First-principles data

| Compound | Case | Theory | Remark | E_TS relative to the separated reactants [eV] | E_a from the adsorbed state [eV] | ΔE_TS, inhibited minus uninhibited surface, each at its best site [eV] | Reaction energy to the adsorbed products, relative to the separated reactants [eV] |
|---|---|---|---|---|---|---|---|
| bare (0001) face of ruthenium | reaction HfCp2Cl2 → C10H9Cl2Hf* + H* (by C-H scission; HfCp2Cl2 = dichlorobis(cyclopentadienyl)hafnium) at a full inhibitor layer of aniline (bound by aniline → C6H6N* + ½ H2; 1.9 per nm²), 1.57 nm² cell | r2SCAN+rVV10 | not checked against measurements | -0.57 | 0.49 | 1.53 | -1.17 |